Ba$_{6}$Ni$_{5}$Se$_{15}$ (space group R32)
functional: SCAN+rVV10
mean density of states in a window of roughly ±0.4 eV centred on E$_{F}$: 0.570 states/eV per atom

MgCdScN (space group P2$_{1}$/m), ordering with Pm symmetry, 56% of pairs unlike
functional: DFT (LDA)
mean density of states in a window of roughly ±0.4 eV centred on E$_{F}$: 0.598 states/eV per atom

trigonal Sc4TiMnNi6 (space group P-3m1)
functional: DFT-r2SCAN
mean density of states in a window of roughly ±0.4 eV centred on E$_{F}$: 0.764 states/eV per atom
degree of spin polarisation around E$_{F}$: -5.42 %
highest spin magnetic moment among all atomic sites: 3.531 μ_B

CaTi$_{2}$O$_{4}$ (space group Cmcm), +4.5% [100]/[001] shear strain
functional: GFN1-xTB (tight binding)
mean density of states in a window of roughly ±0.4 eV centred on E$_{F}$: 0.822 states/eV per atom
strain energy: 2.314 meV per atom
shearing stress: 2.818 GPa

RuW$_{3}$Ni$_{2}$Co$_{2}$Al$_{8}$ (space group Fmmm)
functional: BEEF-vdW
mean density of states in a window of roughly ±0.4 eV centred on E$_{F}$: 0.664 states/eV per atom

Cr$_{3}$Ir$_{13}$ (space group Amm2)
functional: DFT (LDA)
mean density of states in a window of roughly ±0.4 eV centred on E$_{F}$: 1.031 states/eV per atom
highest spin magnetic moment among all atomic sites: 0.001 μ_B
degree of spin polarisation around E$_{F}$: 4.48 %

Ta8Nb2Pd (space group C2/m), -1.6% uniaxial strain along [010]
functional: DFT-PBEsol
mean density of states in a window of roughly ±0.4 eV centred on E$_{F}$: 0.946 states/eV per atom
strain energy: 2.612 meV per atom
axial stress under uniaxial loading (tensile positive): -2.859 GPa

PtSn$_{4}$ (space group P3$_{1}$21)
functional: DFT-PBEsol
mean density of states in a window of roughly ±0.4 eV centred on E$_{F}$: 0.394 states/eV per atom
Hill-averaged shear modulus G$_{H}$: 27.71 GPa
VRH Young's modulus: 74.09 GPa
elastic stiffness c11: 110.6 GPa
elastic stiffness c12: 60.20 GPa
elastic stiffness c13: 56.00 GPa

La$_{2}$Pd$_{2}$ZnCd (space group P-3m1)
functional: DFT-HSE06
mean density of states in a window of roughly ±0.4 eV centred on E$_{F}$: 0.610 states/eV per atom

TaNbSi$_{2}$P$_{2}$ (space group Pm)
functional: optB86b-vdW
mean density of states in a window of roughly ±0.4 eV centred on E$_{F}$: 0.450 states/eV per atom

Sc$_{8}$ZrP$_{6}$ (space group R-3), at p = 1.5 GPa
functional: r²SCAN+D3(BJ)-ATM
mean density of states in a window of roughly ±0.4 eV centred on E$_{F}$: 0.431 states/eV per atom

Pb$_{5}$Si$_{4}$C$_{3}$ (space group Pm), at p = 2 GPa
functional: DFT-HSE06
mean density of states in a window of roughly ±0.4 eV centred on E$_{F}$: 0.187 states/eV per atom

PtV$_{2}$Se$_{6}$ (space group C2/m), ferromagnetic (010) sheets with alternating magnetization
functional: rev-vdW-DF2
mean density of states in a window of roughly ±0.4 eV centred on E$_{F}$: 0.617 states/eV per atom
highest spin magnetic moment among all atomic sites: 0.000 μ_B
ΔE with respect to the FM-initialized state: 3.80 meV per V atom

IrGe$_{4}$ (space group P3$_{1}$21), under uniaxial strain of +1% in the [11-20] direction
functional: DFT-HSE06
mean density of states in a window of roughly ±0.4 eV centred on E$_{F}$: 0.159 states/eV per atom
strain energy: 0.813 meV per atom
axial stress under uniaxial loading (tensile positive): 1.548 GPa

Nb$_{6}$Cu$_{7}$ (space group R-3m)
functional: DFT-PBEsol
mean density of states in a window of roughly ±0.4 eV centred on E$_{F}$: 0.985 states/eV per atom
Hill-averaged shear modulus G$_{H}$: 76.45 GPa
VRH Young's modulus: 201.7 GPa
elastic stiffness c11: 285.3 GPa
elastic stiffness c12: 144.7 GPa
elastic stiffness c13: 124.8 GPa

HfRhGe (space group Pnma)
functional: DFT-PBEsol
mean density of states in a window of roughly ±0.4 eV centred on E$_{F}$: 0.609 states/eV per atom
Hill-averaged shear modulus G$_{H}$: 88.35 GPa
VRH Young's modulus: 229.6 GPa
ν$_{H}$: 0.299
polycrystalline P-wave velocity: 5.032 km s⁻¹
polycrystalline transverse sound velocity: 2.692 km s⁻¹